{"compound": "amorphous InGaZnO4 (cooled at 3 K/ps)", "system": "Ga atom (neighbours O at 1.87, 1.88, 1.89, 1.96 and 1.98 Å; nearest metal Zn at 2.82 Å; 4.97 Å from the defect) at an O vacancy (charge +1; the missing O was bonded to 2 Ga and 2 Zn; nearest metals Ga at 1.8 Å, Zn at 2.0 Å, Zn at 2.3 Å, Ga at 2.4 Å and Ga at 3.6 Å)", "method": "LAK on r2SCAN geometries", "remark": "a learned potential made the glass; this form is never the stable one in HSE06", "atomic s spin population ρs in the PAW sphere [electrons]": 0.003, "p-orbital spin population in the atom's PAW sphere [electrons]": 0.005, "local d spin magnetization in the PAW sphere [electrons]": 0.002}
{"compound": "amorphous Ga-Zn oxide (Ga:Zn = 1:1)", "system": "Ga atom (neighbours O at 1.83, 1.86, 1.86 and 1.87 Å; nearest metal Zn at 2.90 Å; 2.58 Å from the defect) at interstitial H (charge 0; as H on metal; nearest metals Zn at 1.7 Å, Zn at 2.4 Å, Ga at 2.6 Å, Zn at 2.9 Å and Ga at 3.0 Å)", "method": "LAK on r2SCAN geometries", "remark": "a learned potential made the glass; this form is never the stable one in HSE06", "atomic s spin population ρs in the PAW sphere [electrons]": -0.001, "p-orbital spin population in the atom's PAW sphere [electrons]": -0.002, "local d spin magnetization in the PAW sphere [electrons]": 0.000}